DFT results

SrSn2Sb2 in R-3m; rev-vdW-DF2; net magnetization 0.0 Bohr magnetons per atom
cubic Ba<sub>2</sub>BiGaO<sub>6</sub> in Fm-3m; r²SCAN; net magnetization 0.0 Bohr magnetons per atom
tetragonal ZnWNF<sub>5</sub> in P4; r2SCANh; net magnetization 0.0 Bohr magnetons per atom
cubic LiPdBe<sub>4</sub> in F-43m; r²SCAN; net magnetization 0.0 Bohr magnetons per atom
Pb2In2S5 in C2/m; r²SCAN; net magnetization 0.0 Bohr magnetons per atom
hexagonal BaRu<sub>3</sub>Ge<sub>2</sub> in P6/mmm; r²SCAN; net magnetization 0.0 Bohr magnetons per atom
rhombohedral Ca<sub>2</sub>Sc<sub>3</sub>N<sub>4</sub> in R-3m; PBEsol; net magnetization 0.0 Bohr magnetons per atom
Be2MnTe3 in Imm2; r2SCAN+rVV10; net magnetization 0.0 Bohr magnetons per atom
HfSnO4 in P2/c; r²SCAN; net magnetization 0.0 Bohr magnetons per atom
hexagonal OsB<sub>2</sub> in P6<sub>3</sub>/mmc; HSE06+D3; net magnetization 0.0 Bohr magnetons per atom
orthorhombic Li<sub>3</sub>TaMo<sub>2</sub>Os<sub>2</sub>Ir<sub>4</sub> in Immm; r2SCAN+rVV10; net magnetization 0.0 Bohr magnetons per atom
cubic SnSe<sub>2</sub> in Fd-3m; r²SCAN; net magnetization 0.0 Bohr magnetons per atom
hexagonal Zr<sub>6</sub>Al<sub>5</sub>C<sub>9</sub> in P6<sub>3</sub>/mmc; r2SCAN+rVV10; net magnetization 0.0 Bohr magnetons per atom
monoclinic VP<sub>2</sub>O<sub>6</sub> in C2/c; r2SCAN+U; net magnetization 0.0 Bohr magnetons per atom
orthorhombic BiAs in Pnma; r²SCAN; net magnetization 0.0 Bohr magnetons per atom
triclinic ScZr<sub>2</sub>TaO<sub>8</sub> in P-1; r²SCAN; net magnetization 0.0 Bohr magnetons per atom
hexagonal Hf<sub>2</sub>NbHgB<sub>4</sub> in P-6m2; r²SCAN; net magnetization 0.0 Bohr magnetons per atom
trigonal SrSb<sub>4</sub>Se<sub>4</sub> in P-3m1; vdW-DF-cx; net magnetization 0.0 Bohr magnetons per atom
orthorhombic PbTiTeO<sub>6</sub> in Pna2<sub>1</sub>; r²SCAN; net magnetization 0.0 Bohr magnetons per atom
HoNiP in P63/mmc; r²SCAN (remark: 4f moments left out); net magnetization 0.0 Bohr magnetons per atom
tetragonal Fe<sub>8</sub>Co<sub>3</sub>Au in P4/mmm; r²SCAN (remark: the magnetic order is undecided); net magnetization 0.0 Bohr magnetons per atom
orthorhombic ordered Sn<sub>0.875</sub>Ge<sub>0.125</sub>O<sub>2</sub> in Immm; r²SCAN; net magnetization 0.0 Bohr magnetons per atom
hexagonal Hf<sub>2</sub>InP in P6<sub>3</sub>/mmc; r²SCAN; net magnetization 0.0 Bohr magnetons per atom
tetragonal Ba<sub>4</sub>Bi<sub>3</sub>HgO<sub>12</sub> in P4/m; r2SCAN+rVV10; net magnetization 0.0 Bohr magnetons per atom
CsSbO3 in C2/m; PBE0; net magnetization 0.0 Bohr magnetons per atom
monoclinic Pb<sub>2</sub>S<sub>3</sub> in C2/m; optB86b-vdW; net magnetization 0.0 Bohr magnetons per atom
tetragonal MgBe<sub>3</sub>Te<sub>4</sub> in I-42m; r²SCAN; net magnetization 0.0 Bohr magnetons per atom
monoclinic As<sub>2</sub>Te<sub>2</sub>Se in P2<sub>1</sub>; rev-vdW-DF2; net magnetization 0.0 Bohr magnetons per atom
monoclinic Mg<sub>2</sub>Cd<sub>8</sub>Sb<sub>3</sub>As<sub>17</sub> in C2; r2SCAN+rVV10; net magnetization 0.0 Bohr magnetons per atom
Sb2O2ClF in Pc; r2SCAN+rVV10; net magnetization 0.0 Bohr magnetons per atom
tetragonal BeB<sub>2</sub>S<sub>4</sub> in I-4; PBEsol; net magnetization 0.0 Bohr magnetons per atom
hexagonal AlN in P6cc; HSEsol; net magnetization 0.0 Bohr magnetons per atom